DFT results

1. chalcopyrite ZnSnP2 (I-42d): rMS-RPBEl ΔE_f -0.2 eV atom⁻¹; vs observed: formation enthalpy -0.224 eV/atom
2. triclinic ZnGa2Se3Te (P1, no. 1): rSCAN (remark: doubtful: it includes the strain energy of another functional's geometry) ΔE_f -0.7 eV atom⁻¹
3. orthorhombic Cu2GeS2Se (Imm2, no. 44): PBEsol ΔE_f -0.3 eV atom⁻¹
4. Sc2InSe (R3m): r2SCAN ΔE_f -1.1 eV atom⁻¹